Relaxed structures from a DFT study of an As dangling bond (backed by two Ga) near the interface of Al2O3 on As-terminated GaAs(001)

They can include metastable forms and reference structures, such as a clean host or a free molecule. Learned potentials proposed many of the starting structures, and made any amorphous part.

A reaction's end (Al56As56Ga48H5O78, charge -1), relaxed in r2SCAN:
243
Lattice="11.3358 0 0 0 11.3358 0 -0.0883 -0.3394 31.3893" pbc="T T T"
As 9.626 3.475 0.057
As 3.639 3.54 0.269
As 1.121 6.538 0.274
As 7.53 7.296 0.318
As 0.869 0.395 0.386
H 0.051 5.479 0.494
As 10.315 10.018 0.558
As 4.848 10.146 0.74
As 6.554 0.583 0.931
Ga 8.568 5.274 1.412
Ga 11.154 2.513 1.634
Ga 2.696 5.27 1.701
Ga 5.369 2.674 1.767
Ga 0.027 8.061 1.824
Ga 5.888 8.169 1.882
Ga 2.747 11.011 1.895
Ga 8.567 10.932 2.088
As 7.064 3.964 3.021
As 4.228 6.734 3.064
As 9.831 6.671 3.136
As 1.309 3.843 3.165
As 4.113 1.158 3.296
As 9.928 1.154 3.307
As 1.431 9.477 3.264
As 7.133 9.528 3.46
Ga 5.639 5.319 4.516
Ga 8.401 2.561 4.596
Ga 11.262 5.283 4.577
Ga 2.857 8.062 4.636
Ga 2.701 2.533 4.7
Ga 8.536 8.034 4.734
Ga -0.008 10.963 4.651
Ga 5.595 11.027 4.678
As 7.041 1.105 6.045
As 4.216 3.939 6.015
As 1.385 6.67 6.019
As 1.363 1.044 6.098
As 9.845 3.913 6.05
As 7.017 6.671 6.064
As 4.205 9.549 6.055
As 9.927 9.535 6.072
Ga 5.61 2.509 7.454
Ga 11.256 2.465 7.474
Ga 2.798 5.303 7.48
Ga 8.44 5.29 7.502
Ga 0.005 8.11 7.464
Ga 5.632 8.14 7.471
Ga 2.795 10.962 7.502
Ga 8.468 10.976 7.45
As 9.863 1.043 8.9
As 4.224 1.07 8.878
As 1.367 3.871 8.879
As 7.024 3.876 8.907
As 4.208 6.734 8.893
As 9.886 6.723 8.871
As 1.385 9.523 8.899
As 7.056 9.557 8.877
Ga 2.793 2.465 10.314
Ga 8.442 2.459 10.327
Ga 5.627 5.321 10.315
Ga 11.278 5.289 10.3
Ga 2.794 8.128 10.34
Ga 8.471 8.128 10.305
Ga 11.281 10.925 10.306
Ga 5.655 11.001 10.302
As 1.373 1.009 11.686
As 4.211 3.914 11.72
As 9.824 3.919 11.722
As 1.368 6.676 11.727
As 7.073 6.701 11.736
As 9.855 9.527 11.749
As 4.229 9.582 11.695
As 7.071 1.041 11.768
Ga 11.232 2.422 13.03
Ga 5.677 2.544 13.131
Ga 11.241 8.043 13.139
Ga 5.668 8.178 13.084
Ga 2.82 10.978 13.147
Ga 2.777 5.281 13.191
Ga 8.477 10.946 13.236
Ga 8.431 5.294 13.271
As 4.25 1.15 14.488
As 1.323 3.743 14.463
As 4.277 6.781 14.511
As 1.369 9.463 14.461
As 9.927 1.073 14.557
As 7.034 9.476 14.615
As 7.023 3.86 14.717
As 9.897 6.678 14.697
Ga 2.812 8.145 15.931
Ga 0.098 10.951 15.898
Ga 5.647 11.056 15.889
Ga 2.788 2.467 15.992
Ga 11.186 4.976 15.986
Ga 8.522 2.399 16.15
Ga 5.488 5.303 16.065
Ga 8.525 8.159 16.165
As 1.899 6.034 17.018
As 9.567 10.11 17.13
As 3.682 10.168 17.159
As 1.834 0.589 17.387
As 3.682 4.315 17.442
As 6.991 0.948 17.522
As 7.058 6.638 17.536
As 10.093 3.546 17.591
H 5.847 1.975 17.665
H 1.445 6.291 18.438
H 7.282 3.552 18.774
Al 8.506 5.015 18.795
Al 10.049 9.852 19.402
Al 4.257 10.285 19.505
O 9.72 6.078 19.666
Al 6.403 7.405 19.723
O 10.915 8.335 19.935
O 5.082 8.759 20.025
O 5.306 0.317 20.096
O 8.427 10.166 20.102
O 2.249 7.515 20.229
O 2.587 10.327 20.177
Al 7.305 0.18 20.266
O 2.717 1.991 20.251
Al 1.483 0.583 20.41
O 5.385 3.279 20.416
O 5.129 6.282 20.45
Al 1.2 9.087 20.383
O 0.074 10.661 20.398
O 8.312 1.656 20.497
Al 7.218 3.15 20.485
Al 4.426 1.811 20.584
O 0.276 1.974 20.592
O 8.179 4.569 20.612
O 0.38 4.655 20.629
Al 3.953 7.579 20.702
O 2.85 4.704 20.803
Al 1.565 5.933 20.785
O 7.761 7.776 20.773
Al 1.544 3.284 20.924
Al 9.604 7.418 20.868
Al 9.935 4.81 21.008
Al 4.595 4.723 21.136
Al 9.999 1.706 21.273
Al 7.892 9.272 21.828
O 9.814 3.282 22.118
O 9.617 8.935 22.124
O 7.217 10.952 22.084
O 9.873 6.155 22.197
O 1.074 9.072 22.162
O 1.771 0.619 22.285
O 4.363 1.718 22.354
O 3.782 7.739 22.439
Al 10.941 10.143 22.368
O 10.159 0.428 22.48
O 6.983 2.843 22.468
O 1.369 6.387 22.51
O 1.507 3.456 22.884
O 4.853 4.563 22.853
Al 3.403 0.401 23.031
Al 2.089 7.94 23.012
O 4.139 10.252 22.98
O 6.703 8.548 23.153
Al 8.511 3.096 23.296
Al 4.963 8.826 23.257
Al 5.466 2.646 23.382
Al 1.347 1.813 23.555
Al 7.506 0.279 23.707
Al 1.326 5.069 23.688
Al 9.552 5.958 23.887
O 8.63 1.601 24.186
O 11.193 10.344 24.182
O 8.475 4.535 24.301
O 6 0.93 24.354
Al 10.034 0.45 24.475
O 2.729 1.137 24.506
O 8.757 7.412 24.458
O 8.647 10.459 24.537
O -0.026 1.81 24.602
Al 4.618 5.068 24.58
O 11.114 5.371 24.646
O 2.77 5.61 24.593
O 2.071 8.509 24.672
Al 6.769 7.677 24.801
O 4.993 3.33 24.926
O 4.95 8.248 24.929
O 6.293 5.95 25.024
Al 9.124 8.934 25.31
Al 0.781 9.547 25.391
Al 7.511 4.88 25.793
Al 3.508 8.992 25.791
Al 5.614 0.36 25.98
O 4.241 10.593 25.969
Al 2.849 0.55 26.188
O 7.586 8.547 26.253
O 10.731 8.768 26.281
Al -0.016 1.992 26.368
Al 2.743 6.024 26.374
O 1.887 10.372 26.417
O 10.297 0.54 26.511
O 4.161 5.031 26.486
Al 10.837 5.113 26.458
O 9.003 5.601 26.585
Al 4.753 3.379 26.699
O 4.465 1.519 26.829
O 1.702 1.881 26.83
O 6.981 0.057 26.933
O 6.577 3.833 26.947
O 10.635 3.468 26.978
O 1.144 5.613 26.964
O 3.18 7.679 26.959
Al 7.722 8.415 27.976
Al 11.123 8.699 28.092
Al 10.332 0.335 28.274
O 3.774 3.155 28.421
Al 8.841 5.655 28.362
O 7.437 6.746 28.481
Al 6.944 0.145 28.645
Al 1.713 2.363 28.574
O 9.414 8.615 28.614
Al 4.448 1.406 28.736
Al 6.826 3.574 28.718
O 10.552 5.524 28.676
O 1.046 7.63 28.673
O 0.19 10.351 28.673
O 11.205 1.779 28.77
Al 2.967 7.714 28.75
O 8.496 4.023 28.874
Al 1.049 5.747 28.891
O 5.144 -0.229 29.008
O 6.247 1.936 28.987
O 8.804 0.026 29.118
O 2.663 0.897 29.071
Al 10.545 3.547 29.068
O 2.916 5.905 29.073
O 1.07 3.908 29.153
O 7.113 9.537 29.224
O 4.852 7.795 29.284
O 5.676 4.865 29.383
O 2.95 9.433 29.373
Al 1.753 10.749 29.549
Al 3.917 4.495 29.619
Al 6.119 6.574 29.728
Al 4.765 9.55 29.735
Al 8.807 9.738 29.948
H 6.842 0.418 30.866

A reaction's end (Al56As56Ga48H5O78, charge -1), relaxed in r2SCAN:
243
Lattice="11.3358 0 0 0 11.3358 0 -0.0883 -0.3394 31.3893" pbc="T T T"
As 9.632 3.477 0.063
As 3.629 3.544 0.275
As 1.132 6.552 0.263
As 7.53 7.308 0.308
As 0.862 0.396 0.37
H 0.064 5.495 0.496
As 10.311 10.022 0.555
As 4.846 10.152 0.738
As 6.554 0.594 0.914
Ga 8.575 5.293 1.408
Ga 11.163 2.533 1.642
Ga 2.704 5.292 1.698
Ga 5.373 2.689 1.756
Ga 0.034 8.082 1.813
Ga 5.895 8.189 1.883
Ga 2.744 11.03 1.886
Ga 8.566 10.956 2.078
As 7.063 3.991 3.009
As 9.835 6.7 3.127
As 4.229 6.763 3.06
As 1.314 3.876 3.165
As 4.113 1.181 3.283
As 9.928 1.177 3.301
As 1.429 9.505 3.257
As 7.137 9.557 3.456
Ga 5.643 5.354 4.51
Ga 8.405 2.599 4.585
Ga 11.265 5.324 4.572
Ga 2.861 8.103 4.628
Ga -0.004 10.997 4.648
Ga 2.71 2.567 4.692
Ga 8.545 8.07 4.728
Ga 5.597 11.063 4.67
As 7.038 1.154 6.032
As 4.217 3.981 6.007
As 9.841 3.961 6.038
As 1.38 6.725 6.008
As 4.2 9.597 6.046
As 1.362 1.091 6.091
As 7.018 6.716 6.056
As 9.926 9.581 6.068
Ga 8.467 11.033 7.438
Ga 11.255 2.523 7.464
Ga 5.62 2.567 7.452
Ga 8.443 5.343 7.496
Ga 2.792 5.357 7.459
Ga 0.006 8.168 7.464
Ga 5.631 8.196 7.458
Ga 2.797 11.017 7.497
As 4.219 1.142 8.867
As 9.853 1.113 8.885
As 7.034 3.938 8.911
As 1.346 3.954 8.866
As 4.207 6.781 8.865
As 9.878 6.787 8.867
As 1.382 9.589 8.897
As 7.044 9.629 8.86
Ga 8.459 2.533 10.341
Ga 2.79 2.564 10.283
Ga 5.626 5.392 10.306
Ga 11.257 5.362 10.314
Ga 2.797 8.173 10.309
Ga 8.455 8.202 10.286
Ga 11.274 11.014 10.291
Ga 5.658 11.085 10.294
As 1.353 1.142 11.644
As 4.231 9.631 11.642
As 4.21 3.992 11.708
As 1.372 6.746 11.722
As 7.059 6.785 11.729
As 9.832 9.615 11.713
As 7.061 1.142 11.773
As 9.808 4.006 11.768
Ga 2.808 11.065 13.01
Ga 11.277 2.558 13.08
Ga 11.223 8.136 13.087
Ga 5.673 8.276 13.078
Ga 5.66 2.643 13.161
Ga 2.795 5.359 13.191
Ga 8.477 11.045 13.216
Ga 8.349 5.368 13.31
As 1.292 9.679 14.322
As 4.241 1.132 14.386
As 9.9 1.198 14.54
As 1.425 3.83 14.541
As 4.228 6.931 14.497
As 9.894 6.759 14.646
As 7.04 9.583 14.615
As 6.854 4.039 14.821
Ga 2.716 8.392 15.75
Ga 0.081 11.086 15.887
Ga 5.634 11.161 15.895
Ga 2.879 2.389 15.968
Ga 11.251 5.12 15.958
Ga 8.453 2.54 16.075
Ga 8.595 8.295 16.099
Ga 5.353 5.723 16.306
H 3.83 3.312 16.774
As 1.639 6.615 17.013
As 3.681 10.228 17.137
As 9.571 10.227 17.129
As 1.844 0.626 17.388
As 7.003 1.075 17.533
As 10.15 3.584 17.477
As 7.211 6.778 17.556
H 5.892 2.131 17.722
As 3.617 5.746 18.131
H 0.89 7.285 18.134
Al 8.766 5.191 18.598
Al 10.02 9.852 19.39
Al 4.246 10.179 19.498
O 9.811 6.071 19.712
Al 6.455 7.369 19.775
O 10.852 8.347 19.931
O 5.087 8.657 19.981
O 5.313 0.225 20.094
O 8.399 10.115 20.113
O 2.564 10.275 20.144
O 8.222 4.309 20.153
O 2.087 7.446 20.248
Al 7.261 0.104 20.289
O 2.752 1.957 20.268
Al 3.904 7.306 20.298
Al 1.494 0.536 20.39
O 5.496 3.197 20.439
Al 1.165 9.044 20.371
O 0.052 10.65 20.399
O 8.275 1.568 20.552
Al 4.462 1.742 20.583
O 0.285 1.93 20.619
O 0.392 4.568 20.642
O 5.336 6.175 20.576
Al 7.269 3.038 20.809
Al 1.56 5.853 20.841
O 7.823 7.722 20.801
Al 9.924 4.715 20.935
Al 9.632 7.395 20.923
Al 1.574 3.22 20.975
O 2.885 4.647 20.962
Al 4.657 4.666 21.199
Al 10.005 1.624 21.277
Al 7.908 9.217 21.849
O 9.713 3.227 22.075
O 1.06 9.042 22.147
O 7.22 10.893 22.121
O 9.772 6.016 22.178
O 3.761 7.619 22.199
O 9.632 8.884 22.171
O 1.795 0.564 22.274
O 4.421 1.616 22.355
Al 10.951 10.107 22.378
O 10.149 0.381 22.505
O 1.313 6.332 22.549
O 7.031 2.838 22.593
O 1.494 3.38 22.919
O 4.907 4.426 22.905
Al 2.129 7.889 22.901
Al 3.424 0.296 23.017
O 4.127 10.125 22.968
O 6.704 8.465 23.107
Al 4.934 8.648 23.077
Al 5.456 2.558 23.448
Al 8.585 3.005 23.419
Al 1.367 1.728 23.573
Al 1.339 5.008 23.712
Al 7.519 0.18 23.756
Al 9.561 5.878 23.893
O 11.226 10.307 24.182
O 8.643 1.502 24.257
O 6.014 0.868 24.376
O 8.519 4.453 24.373
O 8.754 7.328 24.442
Al 10.057 0.365 24.534
O 2.757 1.043 24.499
O -0.018 1.752 24.611
Al 4.633 4.984 24.616
O 2.795 5.515 24.603
O 2.105 8.441 24.596
O 8.669 10.367 24.56
O 11.117 5.307 24.655
Al 6.749 7.599 24.751
O 4.923 8.097 24.793
O 4.96 3.236 24.976
O 6.312 5.865 25.026
Al 9.123 8.83 25.312
Al 0.814 9.455 25.351
Al 3.554 8.879 25.691
Al 7.528 4.835 25.84
Al 5.604 0.273 25.994
O 4.252 10.484 25.951
Al 2.848 0.46 26.187
O 7.56 8.463 26.228
O 10.746 8.687 26.248
Al -0.004 1.942 26.379
Al 2.759 5.956 26.379
O 1.862 10.315 26.399
O 10.3 0.49 26.517
O 4.183 4.974 26.514
Al 10.841 5.064 26.469
O 9.018 5.573 26.613
Al 4.75 3.309 26.737
O 4.455 1.424 26.846
O 1.714 1.818 26.831
O 6.984 -0.019 26.931
O 3.2 7.624 26.92
O 10.637 3.418 26.98
O 6.584 3.772 26.963
O 1.154 5.554 26.96
Al 7.716 8.363 27.956
Al 11.133 8.655 28.06
Al 10.335 0.285 28.281
O 3.793 3.098 28.427
Al 8.854 5.62 28.389
O 7.439 6.7 28.486
Al 6.95 0.081 28.644
Al 1.718 2.307 28.576
O 1.057 7.585 28.637
O 9.42 8.566 28.581
Al 4.451 1.341 28.744
Al 6.832 3.524 28.734
O 10.567 5.474 28.689
Al 2.972 7.676 28.715
O 0.191 10.3 28.669
O 11.21 1.733 28.767
O 8.5 3.985 28.883
Al 1.062 5.703 28.885
O 5.151 -0.288 29.008
O 6.251 1.881 28.985
O 2.925 5.864 29.047
O 8.808 -0.026 29.116
O 2.668 0.847 29.087
Al 10.559 3.505 29.08
O 1.087 3.859 29.151
O 7.124 9.485 29.209
O 4.85 7.754 29.274
O 5.684 4.822 29.392
O 2.942 9.385 29.368
Al 3.921 4.457 29.613
Al 1.748 10.701 29.554
Al 6.118 6.538 29.729
Al 4.75 9.503 29.74
Al 8.814 9.675 29.936
H 6.848 0.411 30.849

A reaction's end (Al56As56Ga48H5O78, charge -1), relaxed in r2SCAN:
243
Lattice="11.3358 0 0 0 11.3358 0 -0.0883 -0.3394 31.3893" pbc="T T T"
As 9.623 3.455 0.058
As 3.638 3.527 0.259
As 1.132 6.532 0.274
As 7.52 7.274 0.316
As 0.868 0.381 0.377
H 0.062 5.473 0.489
As 10.314 10.003 0.545
As 4.844 10.13 0.733
As 6.552 0.568 0.922
Ga 8.562 5.256 1.416
Ga 11.155 2.496 1.635
Ga 2.697 5.253 1.702
Ga 5.366 2.659 1.764
Ga 0.029 8.046 1.827
Ga 5.882 8.15 1.881
Ga 2.745 10.993 1.896
Ga 8.566 10.916 2.08
As 7.062 3.942 3.026
As 4.227 6.713 3.066
As 9.83 6.654 3.138
As 1.311 3.825 3.164
As 4.115 1.139 3.298
As 9.928 1.133 3.304
As 1.429 9.462 3.27
As 7.136 9.508 3.453
Ga 5.637 5.299 4.524
Ga 8.404 2.537 4.602
Ga 11.263 5.264 4.58
Ga 2.858 8.041 4.64
Ga 2.7 2.516 4.705
Ga 8.534 8.017 4.738
Ga -0.012 10.948 4.66
Ga 5.602 11.001 4.68
As 4.214 3.919 6.025
As 1.388 6.648 6.025
As 1.361 1.029 6.106
As 7.048 1.076 6.051
As 9.849 3.89 6.052
As 7.018 6.652 6.07
As 4.216 9.519 6.059
As 9.923 9.518 6.081
Ga 5.611 2.478 7.453
Ga 11.256 2.451 7.494
Ga 2.797 5.283 7.501
Ga 8.443 5.267 7.502
Ga 0.008 8.093 7.466
Ga 5.633 8.109 7.495
Ga 2.804 10.937 7.493
Ga 8.469 10.952 7.479
As 4.226 1.04 8.875
As 9.868 1.027 8.926
As 7.028 3.846 8.899
As 1.367 3.853 8.908
As 4.209 6.703 8.926
As 9.889 6.701 8.867
As 1.4 9.502 8.89
As 7.051 9.531 8.908
Ga 2.803 2.425 10.323
Ga 8.427 2.443 10.346
Ga 5.628 5.255 10.331
Ga 11.274 5.29 10.319
Ga 8.485 8.094 10.32
Ga -0.01 10.916 10.308
Ga 5.632 10.972 10.33
Ga 2.79 8.118 10.362
As 1.417 0.975 11.726
As 4.227 3.832 11.748
As 9.822 3.906 11.732
As 7.076 6.647 11.73
As 9.918 9.497 11.722
As 4.192 9.578 11.746
As 7.044 1.023 11.782
As 1.37 6.672 11.754
Ga 11.282 2.438 13.012
Ga 5.636 8.105 13.048
Ga 8.527 10.925 13.142
Ga 5.613 2.427 13.24
Ga 2.79 5.234 13.165
Ga -0.03 8.089 13.197
Ga 8.418 5.256 13.298
Ga 2.824 10.967 13.296
As 9.921 1.091 14.476
As 1.351 3.737 14.47
As 4.224 6.745 14.478
As 7.058 9.474 14.451
As 1.32 9.528 14.647
As 4.22 1.096 14.743
As 9.893 6.698 14.684
As 6.981 3.815 14.755
Ga 11.21 5.006 15.935
Ga 0.071 -0.145 16.01
Ga 8.369 8.118 16.03
Ga 2.904 8.199 15.988
Ga 5.738 10.872 15.957
Ga 8.567 2.372 16.09
Ga 5.425 5.296 16.05
Ga 2.621 2.453 16.203
As 1.862 6.099 17.017
As 9.454 10.097 17.115
As 4.676 9.177 17.291
As 7.599 0.419 17.432
As 10.138 3.531 17.521
As 3.609 4.397 17.48
As 7.061 6.592 17.526
As 1.667 0.692 17.574
H 5.58 2 17.616
H 5.43 2.682 17.887
H 1.349 6.318 18.434
Al 8.731 5.177 18.559
Al 10.029 9.883 19.426
Al 4.272 10.246 19.385
O 9.759 6.119 19.652
Al 6.382 7.47 19.699
O 10.915 8.368 19.877
O 5.332 0.338 19.979
O 8.197 4.351 20.147
O 2.602 10.332 20.076
Al 7.259 0.127 20.235
Al 1.442 0.653 20.195
O 2.735 2.056 20.237
O 2.26 7.533 20.22
O 8.433 10.15 20.15
O 5.143 8.819 20.262
Al 1.229 9.122 20.338
O 5.483 3.271 20.402
O 5.126 6.29 20.416
O 0.049 10.687 20.382
O 8.228 1.618 20.534
Al 4.443 1.808 20.525
O 0.236 2.021 20.609
O 0.361 4.666 20.608
Al 1.555 5.951 20.743
Al 3.962 7.594 20.72
Al 7.242 3.092 20.811
O 2.842 4.724 20.8
O 7.772 7.761 20.754
Al 1.536 3.301 20.913
Al 9.895 4.773 20.899
Al 9.607 7.438 20.864
Al 4.592 4.73 21.096
Al 9.969 1.688 21.259
Al 7.886 9.248 21.834
O 9.68 3.289 22.059
O 9.738 6.078 22.136
O 9.637 8.915 22.114
O 1.087 9.091 22.118
O 7.183 10.926 22.094
O 1.753 0.637 22.199
O 4.415 1.667 22.3
Al 10.961 10.161 22.331
O 10.121 0.422 22.47
O 1.312 6.401 22.474
O 3.763 7.687 22.459
O 7 2.92 22.587
O 4.843 4.539 22.819
Al 3.363 0.381 22.945
O 1.485 3.462 22.857
Al 2.07 7.94 22.983
O 4.082 10.222 23.011
O 6.701 8.529 23.151
Al 4.952 8.81 23.217
Al 5.431 2.596 23.415
Al 8.56 3.075 23.407
Al 1.332 1.802 23.494
Al 1.314 5.078 23.647
Al 7.505 0.233 23.717
Al 9.538 5.952 23.853
O 11.213 10.354 24.147
O 8.628 1.558 24.218
O 6.011 0.941 24.35
O 2.723 1.132 24.442
O 8.501 4.527 24.356
O 8.758 7.395 24.443
Al 10.044 0.421 24.48
Al 4.596 5.063 24.55
O 8.655 10.424 24.534
O -0.039 1.815 24.556
O 11.101 5.378 24.602
O 2.752 5.607 24.56
O 2.045 8.482 24.652
Al 6.736 7.674 24.797
O 4.937 3.325 24.917
O 4.938 8.245 24.907
O 6.287 5.939 25.005
Al 9.114 8.899 25.312
Al 0.775 9.537 25.362
Al 7.508 4.909 25.822
Al 3.493 9 25.757
O 4.242 10.595 25.95
Al 5.607 0.361 25.975
Al 2.848 0.551 26.132
O 7.574 8.522 26.249
Al -0.011 2.001 26.327
Al 2.72 6.038 26.342
O 10.726 8.769 26.261
Al 10.825 5.112 26.412
O 1.891 10.369 26.368
O 10.312 0.537 26.476
O 4.139 5.045 26.462
O 9.011 5.626 26.608
Al 4.726 3.392 26.693
O 4.457 1.521 26.809
O 1.705 1.878 26.791
O 6.98 0.053 26.915
O 10.632 3.473 26.927
O 6.557 3.84 26.935
O 1.117 5.628 26.94
O 3.164 7.687 26.935
Al 7.718 8.401 27.974
Al 11.121 8.699 28.073
Al 10.336 0.341 28.244
O 3.76 3.155 28.4
Al 8.848 5.65 28.387
Al 1.716 2.361 28.538
O 7.433 6.735 28.486
Al 6.941 0.136 28.63
O 9.416 8.608 28.596
O 0.191 10.355 28.644
Al 4.44 1.397 28.716
O 11.204 1.787 28.736
Al 6.812 3.571 28.707
O 10.549 5.501 28.729
O 1.037 7.628 28.658
Al 2.961 7.712 28.729
O 8.483 4.012 28.865
Al 1.042 5.745 28.879
O 5.139 -0.239 28.988
O 6.235 1.929 28.967
O 8.81 0.028 29.087
O 2.656 0.895 29.051
Al 10.554 3.547 29.093
O 1.081 3.902 29.132
O 2.907 5.904 29.053
O 7.123 9.539 29.212
O 4.846 7.794 29.269
O 5.659 4.86 29.369
O 2.938 9.431 29.355
Al 1.747 10.75 29.537
Al 3.9 4.49 29.609
Al 6.106 6.566 29.725
Al 4.748 9.548 29.727
Al 8.819 9.745 29.927
H 6.844 0.396 30.855
